Ga3In2P4Sb in Imm2, on the lattice of Ga3In2As4Sb | MS2 | density of states within about 0.2 eV of the Fermi level 0.036 states/eV per atom
Ti₂HfS₆ in P3̄1m | PET-MAD-S 1.6+D3(BJ) (machine-learned potential) | volume 20.1 Å³ per atom
AgPd₃Ni in C2/c | r2SCAN meta-GGA | theoretical band gap 0.00 eV
GaCo₂Y₃ in P4/mmm, -2.25% biaxial strain in the (001) plane | r2SCAN meta-GGA | lattice constant a 3.373 Å | lattice constant c 10.67 Å | density 6.214 g/cm³ | mean distance to the nearest neighbour 2.934 Å | shortest distance from Y to its first shell of neighbours 2.890 Å | longest distance from Y to its first shell of neighbours 3.382 Å
ZrMgTeO₆ in P312, +2% biaxial strain in the (11-20) plane | HSE06 hybrid DFT | theoretical smallest direct gap 4.372 eV | energy relative to the unstrained cell 4.871 meV/atom | mean in-plane stress, positive in tension 2.973 GPa
PtSr₂Ge in Amm2 | r2SCAN meta-GGA | volume 28.6 Å³ per atom
Ca₃AsBrCl₂ in P4/mmm | r2SCAN meta-GGA | static dielectric constant 10.2
WV₄Zr in F4̄3m, at 3 GPa | DFT-LDA | volume 14.3 Å³ per atom